Computed values

1. Ta_i in amorphous Ta<sub>75</sub>Si<sub>25</sub>, relaxed from the largest voids, site-averaged: r2SCAN meta-GGA (remark: a learned potential made the glass) Q<sub>B</sub>(Ta), relaxed site 0.28 e, Bader volume of Ta at its equilibrium site 17.0 Å3, atomic magnetic moment of Ta at a local energy minimum 0.0 μ_B, equilibrium distance between Ta and the closest atom 2.59 angstrom